La2NTe (space group Cccm, No. 66), N_i (q = 0), 32-atom cell, μi = μi(pure element); optPBE-vdW (remark: doubtful: it includes the strain energy of another functional's geometry); defect formation energy -2.81 eV
PdAu4Ag3, (100) film, about 10 Å thick ({110} on the underlying tetragonal axes), with Cd for the outermost Ag; HISS (remark: doubtful); density of electronic states g(E) within roughly 0.2 eV on either side of the Fermi level 0.220 states/eV per atom
Pb7Se2Te5 (space group P-1, No. 2), Sb_Pb (site 1 of 4), 1/14 substitution; r²SCAN (remark: doubtful: the cells may differ in a second way, such as a distortion that only some of them made, so their differences needn't come from the stated change); mean dopant–neighbour distance over the 6 closest atoms 3.121 Å
Y3Ru2Zn (space group P4/mmm), (110) surface, 4.8 Å film; HSEsol; workfunction 3.19 eV
Ir5W4Mg (110) surface (space group P4/mmm, No. 123), 3.9 Å thick; HISS; workfunction 4.65 eV
PdGd2BaO5 (space group P4/mbm, No. 127), Rb_Ba, 1/4 substitution; GGA-PBEsol; a-axis lattice constant 6.569 Å; cell parameter along the c axis 5.823 Å; mean dopant–neighbour distance over the 14 closest atoms 3.093 Å; relative change in mean atomic volume 0.293 %
Sn2In3RhSc3 (space group P31m, No. 157), V_Sn (q = 0), 27 atoms per supercell; GGA-PBEsol; density of electronic states g(E) within roughly 0.4 eV on either side of the Fermi level 0.504 states/eV per atom
Ga2SbS4 (space group I4/m, No. 87), Ge_Sb, 1/4 substitution; DFT-LDA (remark: doubtful: the average over energy may be far from the value at the Fermi level itself, and can even change the other way); density of electronic states g(E) within roughly 0.4 eV on either side of the Fermi level 0.327 states/eV per atom
InMgCa (001) surface (space group P4/nmm, No. 129), 16.4 Å thick; GGA-PBEsol; workfunction 2.94 eV
NiV2TiSi2 (11-20) surface (space group R-3m, No. 166), 7.4 Å thick; r²SCAN; ⟨dNN⟩ 2.348 Å; separation of the film's two opposite outermost atomic planes 6.701 Å; shortest interatomic contact 2.266 Å
Co6NiTi (space group Fm-3m, No. 225); EAM (force field); V/N 11.9 Å3/atom
MoW2Ta (110) surface (space group P4mm, No. 99), 6.7 Å thick; r2SCAN+D3(BJ)-ATM; density of electronic states g(E) within roughly 0.2 eV on either side of the Fermi level 0.930 states/eV per atom
TiIn2F6 (space group C2/m, No. 12); HSE; calculated lowest direct bandgap 2.471 eV
Al5CoIr4 (space group P4/mmm, No. 123); GGA-PBEsol; calculated bandgap energy 0.00 eV
AlInSe3, As_Se (next to 3 Al) in a sheet, with 2.78% arsenic; HSE (remark: doubtful: the k-mesh, or the interpolation on it, may be too coarse); workfunction 6.70 eV
CuSrP (space group P-6m2, No. 187); PET-OMat-S (machine-learned potential); GH 48.15 GPa; VRH-averaged elastic modulus E 115.0 GPa; c11 155.6 GPa; c12 32.90 GPa; c13 19.75 GPa; c33 116.6 GPa